DFT results

At the DFT-r2SCAN level, CrSi [Cmcm] shows an enthalpy of formation of -0.10 eV/atom. Experiment gives CrSi (P213) a formation enthalpy of -15 kcal/mol, or -0.325 eV/atom (298 K).
According to r²SCAN+rVV10, Co5SiP2 [P-4m2, No. 115] has an enthalpy of formation of -0.43 eV/atom.
According to DFT-r2SCAN, La2HfO5 [C2/c] has an enthalpy of formation of -3.77 eV/atom.
According to r²SCAN+U, Li2MgO2 [Ibca] (no spin) has an enthalpy of formation of -2.36 eV/atom.
At the DFT-HSE06 level, AuCuAgNaS2 [I-4m2, No. 119] shows an enthalpy of formation of -0.48 eV/atom.
At the DFT-r2SCAN level, Ti5WB9 [Cmcm] shows an enthalpy of formation of -1.01 eV/atom.
According to DFT-r2SCAN, Mn6Mo5Si8 [Pnma, No. 62] has an enthalpy of formation of -0.40 eV/atom.
According to r²SCAN+rVV10, YBiCoS5 [P-1] has an enthalpy of formation of -1.02 eV/atom.
According to r²SCAN+U, CuTi2P3O12 [Cc, No. 9] has an enthalpy of formation of -2.62 eV/atom.
According to DFT-PBEsol, Al8Fe7 [C2221, No. 20] has an enthalpy of formation of -0.25 eV/atom.
According to r²SCAN+rVV10, Ir2CrO7 [P-1, No. 2] has an enthalpy of formation of -1.22 eV/atom.
At the DFT-r2SCAN level, Ca3CTe [C2/m] shows an enthalpy of formation of -0.79 eV/atom.